Computed values

Calculations on neutral aluminum on the scandium site in ordered Sc₀.₂₅Ga₀.₅Al₀.₂₅N (P4̄2m) (32-atom cell, μi = μi(pure element)) with vdW-DF-cx (remark: doubtful: it includes the strain energy of another functional's geometry) yield a formation energy E_f of 0.0 eV.

With PBEsol, we obtain for neutral lanthanum on the terbium site in Co₄LaTb (F4̄3m) (24-atom cell, μi = μi(pure element)) a formation energy E_f of 0.5 eV.

Calculations on a neutral lithium interstitial defect in InN₃Sc₂ (P3̄m1) (48-atom cell, μi = μi(pure element)) with PBEsol yield a formation energy E_f of 2.3 eV.

With MACE-MPA-0 (machine-learned potential), we obtain for neutral cadmium on the magnesium site (site 2 of 3) in CdMg₅O₆ (C2/m) (36-atom cell, μi = μi(pure element)) a formation energy E_f of 3.8 eV.

Calculations on a neutral carbon vacancy (site 2 of 3) in C₃Ge₂Si₄Sn (P3m1) (30-atom cell, μi = μi(pure element)) with revTPSS (remark: doubtful: it includes the strain energy of another functional's geometry) yield a formation energy E_f of -0.1 eV.

With PBE+D4, we obtain for a neutral In-on-Ga antisite (next to 4 P) in In2Ga4P3Sb3 (Pmm2) (24-atom cell, from the pure elements) (remark: doubtful: it includes the strain energy of another functional's geometry) a formation energy E_f of 0.2 eV.

Calculations on a neutral Li interstitial in SnC (P63mc) (48-atom cell, Sn-rich) with r2SCAN+rVV10 (remark: doubtful) yield a formation energy E_f of 1.1 eV.

With r2SCAN+rVV10, we obtain for a neutral aluminum vacancy in ordered Al₀.₂Sc₀.₈N (R3̄m) (40-atom cell, μi = μi(pure element)) (remark: doubtful: it includes the strain energy of another functional's geometry) a formation energy E_f of 8.6 eV.

Calculations on neutral zinc on the mercury site (site 3 of 3) in ordered Mg₀.₂Hg₀.₆Zn₀.₂Te (Imm2) (30-atom cell, μi = μi(pure element)) with PBEsol yield a formation energy E_f of -0.5 eV.

With SCAN, we obtain for a neutral oxygen vacancy (next to 2 Sb and 1 Zn) in schafarzikite-type zinc antimonite (28-atom cell, μi = μi(pure element)) (remark: doubtful: it includes the strain energy of another functional's geometry) a formation energy E_f of 3.8 eV.

With PBEsol, we obtain for a neutral tungsten vacancy in ordered W₀.₅Mo₀.₅O₃ (P4mm) (32-atom cell, μi = μi(pure element)) a formation energy E_f of 16.3 eV.

With PBE, we obtain for a neutral P-on-Ga antisite in AlGaP2 (P-4m2) (32-atom cell, from the pure elements) a formation energy E_f of 2.6 eV.

Calculations on a neutral zinc vacancy (next to 1 Se and 3 Te) in ordered Zn₀.₅Cd₀.₅Se₀.₇₅Te₀.₂₅ (P3m1) (32-atom cell, μi = μi(pure element)) with MACE-MPA-0 (machine-learned potential) yield a formation energy E_f of 2.1 eV.

In experiments on Ag (Fm-3m), the vacancy formation energy is 1.09 eV (length and x-ray expansion). Calculations on a neutral Ag vacancy in Ag (Fm-3m) (27-atom cell, from the pure elements) with SCC-DFTB (tight binding) yield a formation energy E_f of 1.4 eV.

With LDA, we obtain for a neutral selenium vacancy in ordered PbS₀.₅Se₀.₅ (R3̄m) (28-atom cell, μi = μi(pure element)) (remark: doubtful: it includes the strain energy of another functional's geometry) a formation energy E_f of 2.5 eV.

Calculations on a neutral Si-on-Pd antisite in Co2PtPdSi4 (Pm) (32-atom cell, from the pure elements) with r2SCAN (remark: doubtful: it includes the strain energy of another functional's geometry) yield a formation energy E_f of 2.4 eV.

Calculations on a neutral aluminum vacancy in C15 Al₂Ca (24-atom supercell, Al-rich conditions) with revTPSS (remark: doubtful: it includes the strain energy of another functional's geometry) yield a formation energy E_f of 1.6 eV.

With PBEsol, we obtain for neutral zirconium on the titanium site in ordered Zr₀.₅Ti₀.₅O₂ (I4̄m2) (-1% biaxial (001) strain, 30-atom supercell, elemental reference states) a formation energy E_f of -0.9 eV.

Calculations on neutral titanium on the niobium site in ordered TiTa₀.₅Nb₀.₅C₂ (R3m) (32-atom cell, μi = μi(pure element)) with r2SCAN yield a formation energy E_f of -0.9 eV.

Calculations on a neutral germanium vacancy (site 3 of 5) in ordered Si₀.₅Ge₀.₅ (Cm) (30-atom supercell, Si-rich conditions) with PBEsol yield a formation energy E_f of 3.4 eV.

With PBE, we obtain for a neutral tantalum vacancy in C₂TaV (R3̄m) (28-atom cell, μi = μi(pure element)) a formation energy E_f of 4.2 eV.

With MACE-MPA-0 (machine-learned potential), we obtain for neutral zinc on the tin site in ordered ZnSn₀.₅Ge₀.₅O₃ (R3) (40-atom cell, μi = μi(pure element)) a formation energy E_f of 2.6 eV.

Calculations on a neutral arsenic vacancy (site 6 of 7) in Al₃As₇Ga₄ (R3m) (56-atom cell, μi = μi(pure element)) with PBEsol yield a formation energy E_f of 3.6 eV.

Calculations on a neutral sulfur vacancy (site 1 of 2) in Pt₃S₂Se₄ (P3m1) (36-atom cell, μi = μi(pure element)) with MACE-MPA-0 (machine-learned potential) (remark: doubtful: it includes the strain energy of another functional's geometry) yield a formation energy E_f of 1.0 eV.